{"formula": "orthorhombic sodium metaantimonate", "sg": "No. 63", "xc": "DD-RSH-CAM with spin-orbit coupling", "calculated difference between the lowest direct and fundamental band gaps (E_dir − E_g) in DD-RSH-CAM [eV]": 0.04}